Calculated properties

CSi2N4 [P21/m]; PBEsol; avg. NN distance at the C site (4 neighbors) 1.525 Å
Sb3GaAs4 [P3m1], at p = 1 GPa; PBEsol; lattice constant a 4.720 Å; cell parameter along the c axis 11.52 Å; density 5.488 g/cm3; mean nearest-neighbour distance 2.679 Å; shortest As–neighbor distance in the first coordination shell 2.596 Å; longest center-to-vertex distance in the As coordination polyhedron 2.781 Å
YGaTl [P-62m]; SevenNet-l3i5 (machine-learned potential) (remark: without LO-TO splitting); highest-frequency Γ mode without LO–TO splitting 158 cm-1
In2AlGaN4 [Cm], +1% equibiaxial strain in (100); PBEsol; me* 0.11 m₀
TiVO4 [P-421m], -1.5% [110] uniaxial strain; SevenNet-l3i5 (machine-learned potential); energy relative to the unstrained structure 2.503 meV atom⁻¹; axial stress under uniaxial loading (tensile positive) -5.227 GPa
Ti6CN5 [P2/m], +1.5% uniaxial strain along [010]; r2SCAN; lattice constant a 5.197 Å; unit cell dimension b 3.054 Å; cell parameter along the c axis 7.339 Å; density 5.263 g/cm3; mean nearest-neighbour distance 2.114 Å; shortest N–neighbor distance in the first coordination shell 2.111 Å
zinc-blende HgTe; WC; structural energy difference relative to the P3221 form -25.94 meV atom⁻¹
Hf3ZrO8 [Amm2], applied [010]–[100] shear of +2.25%; HSE06@PBE; calculated minimum direct band gap 6.348 eV
TiNbSi2 [Immm], biaxially strained by +1% in the (001) plane, cell otherwise fixed; PBEsol; calculated electronic band gap 0.00 eV
CdSc2S4 thiospinel; SCAN; me* 0.29 m₀
β-Mg2P2O7 [C2/m]; HSE06@PBE; calculated minimum direct band gap 7.808 eV
In3AsSb2 [I4/mmm], -3% biaxial strain in the (001) plane; PBE; calculated electronic band gap 0.00 eV